Simulation summary

| Crystal | Space group | Method | Electron-phonon resistivity at 300 K [micro-ohm cm] |
|---|---|---|---|
| RhIrMo$_2$ | P4/mmm | GGA-PBEsol | 6.7 |